## amorphous 1:2:1 indium-gallium-zinc oxide, 18 Zn atoms, melt-quench model no. 5, without defects
r²SCAN with semicore states results
remark: such values missed their lab check; a learned potential made the glass
average magnitude of the ⁶⁷Zn quadrupole coupling constant C_Q over all Zn atoms: 18.4 MHz
mean absolute ⁶⁷Zn C_Q of the 13 ZnO4 sites: 19.3 MHz
mean absolute ⁶⁷Zn C_Q of the 5 ZnO5 sites: 16.1 MHz

## Ga vacancy near the interface between Al2O3 and As-terminated In0.5Ga0.5As(001), 5.4 Å into In0.5Ga0.5As from interface 2, lower As-terminated (001) In0.5Ga0.5As against Al2O3, site bonded to 4 As
r²SCAN results
remark: one site in one model; shallow levels aren't counted; the defect moves or rebonds away from this site
stable charge state q for EF anywhere in the In0.5Ga0.5As band gap: 1 e

## beta-Ga2O3 (C2/m), Os on Ga's site, charge +2, spin 3/2, on the Ga site with 6 O at a mean 2.00 Å, about Cs symmetry, nucleus: Ga with 6 O at 1.90 to 2.19 Å, 3.17 Å from the atom with the most spin, mean of 2 alike
r²SCAN on HSE06 geometries results
e²qQ/h for ⁶⁹Ga: 13.0 MHz
Voronoi atomic spin population ρ: 0.008 electrons

## gas-phase oxidative-addition TS for Mo(CH2CHCHCH2)2 + CH3CH2I → Mo(CH2CHCHCH2)2(C2H5)I, S = 1 pathway
ωB97X-D3(BJ) results
modulus of the imaginary frequency ω‡: 520 cm^-1
total Hirshfeld charge of the reactant 1 fragment: -0.07 e
integrated spin density on the atoms of reactant 1: 1.57

## amorphous SnO2, reaction Sn-O + H2O → Sn-OH + H-O of one molecule with one Sn-O bond, at one 2.05 Å bond picked as typical, with the attacked Sn bonded to 6 O, and the leaving O to 3 Sn at angles of 102° and 130° to the bond
r²SCAN+rVV10 results
remark: this method missed its lab check on reaction energies; a learned potential made the glass; other bonds change too; the search is unsure in glasses with a metal; the attacked bond doesn't fully break; includes a lasting rearrangement of the glass
E(product) − E(empty glass) − E(free molecule): 0.41 eV

## sphalerite (ZnS), K_{i} defect, each chemical potential set to the energy per atom of the pure element
r²SCAN with HSE06 band edges results
remark: a lower state may be missing; not checked against measurements
defect formation enthalpy with the Fermi energy at midgap: 2.24 eV
defect charge state q (EF at midgap): 1 e

## hydroxylated alpha-Al2O3 (0001) carrying 15.3 × 10¹⁴ bridging OH/cm², band of the O-H stretch of OH bonded to two Al (one mode per cell) at the reacting site before the step O-SiMe3* + TiCl4 → O-TiCl3* + SiMe3Cl (earlier: SiMe3(NMe2) binds at O-H and loses NMe2 as HNMe2), slab model with a cell area of 1.4 nm²
GGA-PBEsol results
remark: not checked against measurements; rough, from few k-points
per-cell infrared absorption intensity summed over x and y in the surface plane: 44 km/mol

## ordered Hf0.5Zr0.5O2 (Pc), C_{O}-Al_{Hf} associate, polar orthorhombic phase, Hf and Zr in alternate (001) planes, charge 0, spin 1/2, on the O site with 2 Hf and 1 Zr at a mean 2.11 Å, about C1 symmetry, nucleus: C with 1 O at 1.47 Å, 1 Al at 1.93 Å and 1 Zr at 2.31 Å, part of the defect and with the most spin
HSE results
¹³C Fermi contact term a: 81.9 MHz
anisotropic ¹³C HFC A_aniso (A∥ = A_iso + 2A_aniso): 67.4 MHz
Voronoi atomic spin population ρ: 0.753 electrons
integrated s spin density inside the atomic PAW sphere: 0.024 electrons
atomic p spin population ρp (PAW sphere): 0.364 electrons

## TaN (P-6m2), Os migration by the vacancy mechanism, on Ta's site, paired with a vacancy of Ta, rich limits set by the pure elements or spontaneous vacancies, ignoring other compounds
RPBE on r²SCAN geometries results
remark: the same calculation in r2SCAN missed its lab check; diffusion in real samples may be far faster
activation energy of diffusion with equilibrium vacancies, Ta-rich: 5.43 eV
activation energy of diffusion with equilibrium vacancies, N-rich: 3.54 eV

## elementary step cyclo[C(CH2CH3)(SiH3)CHCHCHCH]* → (EtCp)* + SiH3* on Ni/Si-terminated (010) NiSi in the b < a < c axis convention
harmonic transition-state theory on optB88-vdW//rev-vdW-DF2 results
remark: the same calculation in rev-vdW-DF2 missed its lab check on barriers; a pose with a barely broken bond is lower
log10 of the reverse rate constant in s⁻¹ at 300 °C, per site at unit coverages: -0.5

## 4H-SiC(11-20), bare, etch step CH2F2(g) → CH2 (on 1 Si) + 2 F (each on 1 Si) (CH2F2 breaking its C-F bond), in-plane supercell area: 1.07 nm2
r²SCAN+rVV10 results
remark: not checked against measurements; a lower path may exist; a spin crossing wasn't calculated; its electronic state is in doubt
activation barrier relative to the adsorbed state: 0.44 eV
energy of the transition state relative to the isolated reactants: -0.18 eV
reverse reaction barrier: 3.61 eV
overall barrier height, max(Ej − Ei) for state j after state i: 0.44 eV

## Cl diffusion in bulk hcp Ru
r²SCAN results
remark: this method missed its lab check
activation energy for migration of the Cl–vacancy pair on Ru sites: 2.97 eV
migration barrier of the Cl interstitial or interstitialcy: 0.89 eV

## rutile GeO2 (P4_2/mnm), Si_{Ge}-Ga_{Ge} associate, charge 0, spin 1/2, about Cs symmetry, nucleus: O with 1 Si at 1.83 Å and 2 Ge at 1.92 Å, 2.51 Å from the atom with the most spin, mean of 2 alike
DD-PBE0 on HSE06 geometries results
¹⁷O isotropic hyperfine coupling constant: -9.71 MHz
anisotropic part b of the ¹⁷O hyperfine interaction (A∥ = a_iso + 2b): -10.5 MHz
CQ(¹⁷O): 7.10 MHz
Voronoi atomic spin population ρ: 0.057 electrons

## amorphous In-Zn oxide (In:Zn = 5:1), mean spectrum of 8 random O atoms, defect-free, quenched sample 4, 1 eV broadening, energy scale calibrated to ZnO's measured peak
r²SCAN with a full core hole results
remark: such values missed their lab check; a learned potential made the glass
rising-edge energy at 0.25 Mb in the O K-edge absorption spectrum: 531.40 eV
centroid energy of the O K-edge absorption spectrum between 528 and 548 eV: 538.17 eV
photon energy of the 1st of 2 absorption maxima at the oxygen K edge: 533.3 eV
hν at the 2nd of 2 O K-edge absorption maxima: 537.5 eV

## amorphous In-Ga-Zn oxide (In:Ga:Zn = 2:1:3), O atom (bonded to 4 In; to 3 In without the defect; 3.20 Å from the defect) at an O vacancy (charge 0; the missing O was bonded to 3 In and 1 Zn; nearest metals In at 1.7 Å, Zn at 1.9 Å, In at 2.5 Å, In at 2.6 Å and In at 3.2 Å)
r²SCAN results
remark: such values missed their lab check; a learned potential made the glass; includes a lasting rearrangement of the glass
oxygen-17 quadrupolar coupling C_Q: -2.36 MHz
asymmetry parameter η of the electric field gradient tensor: 0.86

## ZrO2 (P4_2/nmc), In_{Zr} defect
DD-RSH-CAM results
remark: this charge state isn't settled
off-center displacement of In (charge state +1): 0.13 Å